- OH-terminated amorphous SiO2 (4.1 OH nm⁻²), reaction (O)2SiH(NMe2)* + H2O → (O)2SiH(OH)* + HNMe2 (co-reactant's ligand exchange; following O-H* + SiH(NMe2)3 → O-SiH(NMe2)2* + HNMe2 and then O-H* + O-SiH(NMe2)2* → (O)2SiH(NMe2)* + HNMe2; the grafted Si is bonded to two O of the surface), cell area 1.45 nm²: HSE06-D3(BJ)//r2SCAN+rVV10 with a ωB97M-V cluster correction (remark: r2SCAN+rVV10 missed its lab check on barriers; one patch of a glass that a learned potential made) E(TS) − E(adsorbed reactants) 0.80 eV, E(TS) − E(separated reactants) 0.27 eV, reverse barrier from the adsorbed products 1.22 eV, overall E_a (max. rise from any state to a later state, incl. desorption) 0.80 eV